Cs2Bi2O5 in P1 by HSE06 => computed widest gap in the density of states around EF 3.387 eV, computed E_gap (HOMO-LUMO) 3.387 eV
TlMo2O2Cl7 in P-1, neutral Tl antisite on the Mo site (Tl_{Mo}) (5-fold site), 24-atom host supercell by CAM-B3LYP (remark: doubtful) => computed widest gap in the density of states around EF 3.780 eV, computed E_gap (HOMO-LUMO) 3.780 eV, total magnetization of the cell 1 μ_B, maximum local spin moment 0.860 μ_B
Ga6PAs5 in Pmm2, Ge-for-Ga substitution (Ge_{Ga}) (site 3 of 4), 1 out of 12 by HSE06 => computed widest gap in the density of states around EF 0.945 eV, computed E_gap (HOMO-LUMO) 0.000 eV
Sc3In2AlN6 in P2/m, Si-for-In substitution (Si_{In}), 1 out of 4 by TASK => computed widest gap in the density of states around EF 1.621 eV, computed E_gap (HOMO-LUMO) 0.000 eV
AgIn5S4Se4 in P-42m by GGA-PBEsol => computed widest gap in the density of states around EF 0.226 eV, computed E_gap (HOMO-LUMO) 0.226 eV
ordered Mg0.4Cd0.6Se in Cm, Sb-for-Se substitution (Sb_{Se}) (site 1 of 5), 1 out of 15 by HSE06 (remark: doubtful: a hybrid seldom loses a moment, so this one has probably kept a false state from its start) => computed widest gap in the density of states around EF 1.341 eV, computed E_gap (HOMO-LUMO) 0.000 eV, total magnetization of the cell 0.000 μ_B, maximum local spin moment 0.000 μ_B
rutile SnO2 in P42/mnm, Mn substituting for Sn, 1 in 8 by DSH => computed widest gap in the density of states around EF 3.772 eV, computed E_gap (HOMO-LUMO) 3.772 eV, total magnetization of the cell 3 μ_B, maximum local spin moment 3.086 μ_B; vs observed: undoped SnO2 (P42/mnm): band gap = 3.5 eV (approximate)
Hf2Sn2S5Se3 in P3m1, Cl-for-S substitution (Cl_{S}) (site 4 of 5), 1 out of 15 by HSE06+D3(BJ) (remark: doubtful) => computed widest gap in the density of states around EF 0.967 eV
Te4O9 in R-3, Ir-for-Te substitution (Ir_{Te}) (6-fold site), 1 out of 16 by LDA => computed widest gap in the density of states around EF 1.085 eV, computed E_gap (HOMO-LUMO) 0.414 eV
GaVO4 in Pnc2, Si substituting for Ga, 12.5% Si by r²SCAN => computed widest gap in the density of states around EF 1.895 eV, computed E_gap (HOMO-LUMO) 0.000 eV
InGeTe3, P substituting for Te in a sheet, 16.7% P by LDA (VWN) => computed widest gap in the density of states around EF 0.840 eV, computed E_gap (HOMO-LUMO) 0.000 eV
BaAgAuSnSe4 in C2 by DD-r2SCANH => computed widest gap in the density of states around EF 1.450 eV, computed E_gap (HOMO-LUMO) 1.450 eV